Task: estimate the HSEsol result for CuCoSnSe4 (Imma, No. 74) ((001) plane strained biaxially by +3%, remaining dimensions unchanged).
Answer: theoretical direct band gap 0.765 eV